First-principles data

r²SCAN run on Ca4Ta6O19 (space group I23) finished: bulk over shear modulus = 3.10, longitudinal sound speed = 4.76 km/s, transverse sound speed = 2.26 km/s, mean sound speed = 2.54 km/s, Debye temperature = 316 K, minimum lattice thermal conductivity = 0.90 W/(m K)
r²SCAN+rVV10 run on In4Bi (space group P-3m1) finished: computed band gap with spin-orbit coupling = 0.00 eV